Computed values

Q: What does r2SCAN+rVV10 give for Rb2NaP in P63/mmc?
A: The bulk modulus B is 18 GPa.

Task: estimate the DFT-r2SCAN result for NpNbO4 in C2/c.
Answer: bulk modulus B 127 GPa

Q: What does DFT-r2SCAN give for Cu3Si in P63/mmc?
A: The bulk modulus B is 165 GPa.

Task: estimate the DFT-r2SCAN result for K2Se3 in Cmc21.
Answer: bulk modulus B 17 GPa

Q: What does DFT-r2SCAN give for Pd5Au2Sn in I4/mmm?
A: The bulk modulus B is 168 GPa.

Q: What does r2SCAN+rVV10 give for Sb3O4F in P2/c?
A: The bulk modulus B is 42 GPa.

Q: What does r2SCAN+U give for BaSrMgWO6 in F-43m?
A: The bulk modulus B is 140 GPa.

Task: estimate the DFT-r2SCAN result for Rb2Ba2O3 in R-3m.
Answer: bulk modulus B 14 GPa